B-Ta2O5 (space group C2/c), Nb on Ta's site by G₀W₀@r2SCAN + r2SCAN relaxation energies (remark: less sure for a partly filled d or f shell; the host's gap is unsure; not converged with the cell's size; not checked against measurements) => transition level above valence band (0/-1) 4.50 eV
zinc-blende boron phosphide (space group F-43m), Na_B by HSE06 hybrid DFT (remark: not converged with the cell's size) => transition level above valence band (+1/0) 0.55 eV, transition level below conduction band (+1/0) 1.42 eV, transition level above valence band (0/-1) 1.34 eV, transition level below conduction band (0/-1) 0.62 eV
silicon (Si), (Ga_Si + In_Si) complex, in its lowest form at each charge by DD-r2SCAN => transition level above valence band (0/-1) 0.58 eV, pressure coefficient of the transition level's height above the valence band (0/-1) -6 meV/GPa, pressure coefficient of the transition level's depth below the conduction band (0/-1) -11 meV/GPa
interstitial W atom inside a free-standing 2H-WS2 monolayer at −2% biaxial strain by r2SCAN+rVV10 + spin-orbit coupling (remark: the same atoms are lower as another defect; such values missed their lab check) => transition level above valence band (+1/0) -0.02 eV, transition level below conduction band (+1/0) 1.79 eV, transition level relative to the vacuum level (+1/0) -5.68 eV, transition level above valence band (0/-1) 2.08 eV, transition level below conduction band (0/-1) -0.32 eV, transition level relative to the vacuum level (0/-1) -3.58 eV
IGZO (InGaZnO4) (space group P2/m), (Ga_Zn + v_In) complex, with its cations ordered, in its lowest form at each charge by HSEsol (remark: not checked against measurements) => transition level above valence band (-1/-2) 1.17 eV, pressure coefficient of the transition level's height above the valence band (-1/-2) -4 meV/GPa, pressure coefficient of the transition level's depth below the conduction band (-1/-2) 27 meV/GPa
extra zinc atom in amorphous SiO2 with an OH content of one group per six Si atoms, mean over cells' lowest sites by r2SCAN meta-GGA (remark: not checked against measurements; the glass is a bond-switching model) => transition level above valence band (+2/0) 2.44 eV
nitrogen substituting for oxygen in amorphous indium gallium zinc oxide (In:Ga:Zn = 4:2:3), at an O site originally bonded to Ga at 1.80 Å, Zn at 1.89 Å, In at 2.14 Å by HSE06 hybrid DFT (remark: a learned potential made the glass; not checked against measurements, and a related check on crystals missed; one site in one model) => transition level above valence band (+1/-1) 1.34 eV
interstitially incorporated Co in amorphous Si3N4, mean over cells' lowest sites by PBEsol on r2SCAN geometries (remark: not checked against measurements; a learned potential made the glass; the guest binds to a flaw of the glass in some cells; charge or spin leaves the guest in some cells; an electronic state is unsure; this method may prefer other sites; inside a band) => transition level above valence band (+3/+2) -0.60 eV